formula  symmetry  theory  result
monoclinic PdSn4P2  #10  r2SCAN+rVV10  mean imaginary dielectric constant ε₂ due to interband transitions at wavelengths of 800 to 2500 nm 13
monoclinic RbMnHP3O10  #5  r2SCAN+U  average volume of rubidium atoms by Bader partitioning 28.3 Å^3; average volume of manganese atoms by Bader partitioning 7.8 Å^3; average volume of hydrogen atoms by Bader partitioning 1.2 Å^3; average volume of phosphorus atoms by Bader partitioning 2.9 Å^3; average volume of oxygen atoms by Bader partitioning 16.7 Å^3